{"formula": "ZrTiN₂I₂", "sg": "Pmmn, no. 59", "case": "no spin", "xc": "r²SCAN+rVV10", "calculated direct gap Eg^dir [eV]": 0.13}
{"formula": "Fe₂ClF₅", "sg": "C2, no. 5", "xc": "r²SCAN+U", "largest altermagnetic band splitting [eV]": 0.62, "mean altermagnetic spin-splitting energy ⟨ΔE⟩ [eV]": 0.069, "stabilization energy of the best altermagnetic state over the best non-altermagnetic state [meV per magnetic atom]": 35.5}
{"formula": "Cu₅Se₂S₁₀", "sg": "P2/m, no. 10", "xc": "r²SCAN+rVV10", "magnetic moment [μ_B/atom]": 0.00}
{"formula": "K2CuAs", "sg": "Cmcm", "xc": "hybrid DFT (HSE06)", "calculated VBM–CBM gap [eV]": 1.88}
{"formula": "RbGaH₂", "sg": "Pnma, no. 62", "xc": "DFT (r2SCAN)", "ΔEf [eV atom⁻¹]": -0.31}
{"formula": "MgGa₂Te₄", "sg": "I4̄, no. 82", "xc": "r²SCAN+rVV10", "cell volume per atom [A^3/atom]": 31.9}
{"formula": "Cs₃LuCl₆", "sg": "R3̄c, no. 167", "xc": "hybrid DFT (HSE06)", "ΔEf [eV atom⁻¹]": -2.32}
{"formula": "YbAl₂Ge₂", "sg": "P3̄m1, no. 164", "xc": "DFT (r2SCAN)", "bulk modulus B0 [GPa]": 68}